We ran r2SCAN+SOC on monoclinic Hf8Zr2C7N (space group Cc) (dopants far apart) (remark: doubtful: it includes the strain energy of another functional's geometry) and found that its interaction energy of the pair (negative for attraction) is -0.001 eV.
We ran PBEsol on W9Sn2Pt16 (space group Immm) (close pair) (remark: doubtful) and found that its interaction energy of the pair (negative for attraction) is -0.227 eV.
When Hf4W2Al5Sn (space group Cm) (close pair) is calculated with HSE06 (remark: doubtful: it includes the strain energy of another functional's geometry), the interaction energy of the pair (negative for attraction) is 0.211 eV.
We ran HSE06 on triclinic MgGa5AlN2P5 (space group P1) (dopants far apart) (remark: doubtful: it includes the strain energy of another functional's geometry) and found that its interaction energy of the pair (negative for attraction) is -1.240 eV.
We ran BEEF-vdW on Sc7MoN8 (space group Fmmm) (close pair) (remark: doubtful: it includes the strain energy of another functional's geometry) and found that its interaction energy of the pair (negative for attraction) is -0.507 eV.
When monoclinic Hf10MoGe5 (space group Pm) (intermediate pair configuration) is calculated with PBEsol (remark: doubtful), the interaction energy of the pair (negative for attraction) is 0.083 eV.
We ran HSE06 on triclinic HfPb5O8 (space group P1) (intermediate pair configuration) (remark: doubtful: the reference from which the result counts may be unsound) and found that its interaction energy of the pair (negative for attraction) is 2.404 eV.
We ran PBEsol on Ga7SeN8 (space group Cm) (middle pair) and found that its interaction energy of the pair (negative for attraction) is -1.307 eV.